Crystal  Symmetry  Functional  Remark  Formation energy [eV per atom]  expt.
InGaSe2  C2/c  DFT (r2SCAN)  -  -0.59  -
LuYPd4Al2  P-6m2  rSCAN  doubtful: it includes the strain energy of another functional's geometry  -0.98  -
NiAl5  I4/mcm  SevenNet-l3i5 (machine-learned potential)  -  -0.28  -
Ti2NbC  C2/m  rev-vdW-DF2  -  -0.48  -
CoNiAl2  P4/mmm  DFT-LDA  -  -0.65  -
CrRh5  Cmmm  PET-OMat-S (machine-learned potential)  -  -0.08  -
Mg2SiSe4  Fd-3m  r2SCAN+D3(BJ)  -  -0.96  -
LaPdP  I41md  DFT (PBEsol)  -  -1.32  -
VRuFe4  F-43m  DFT (PBEsol)  doubtful  -0.03  -
magnesium pyrovanadate  C2/m  LAK  doubtful: it includes the strain energy of another functional's geometry  -2.84  Mg2V2O7 (triclinic, P-1): formation enthalpy = -2835.9 kJ/mol (298 K)
VTaC  R3m  hybrid DFT (HSE06)  -  -0.53  -
TiSi4C5  P3m1  RPA@r2SCAN  -  -0.23  -
In4P3As  Amm2  DFT (r2SCAN)  -  -0.37  -
Hf3Se2S3Te  P1  DFT-LDA  doubtful: it includes the strain energy of another functional's geometry  -1.41  -
FrAu3S2  P-3m1  TM  -  -0.40  -
hafnium germanate  I41/amd  WC  doubtful: it includes the strain energy of another functional's geometry  -2.61  -
MnRhPtIn  F-43m  AM05  doubtful: it includes the strain energy of another functional's geometry  -0.30  -
HfVCN  Pmn21  hybrid DFT (HSE06)  doubtful: it includes the strain energy of another functional's geometry  -0.80  -
Pd5Ga  P-62m  DFT (r2SCAN)  -  -0.32  -
TiMoSi4C6  Pmm2  r2SCAN-L  -  -0.10  -
SrYAu2Ga2  P-3m1  DFT-LDA  -  -0.82  -
SrPbCd2O2S2  P3m1  DFT-LDA  doubtful: it includes the strain energy of another functional's geometry  -1.40  -
Mo3In  Pm-3n  DFT (PBEsol)  -  0.14  -
KIF  I4/mmm  hybrid DFT (HSE06)  -  -1.84  -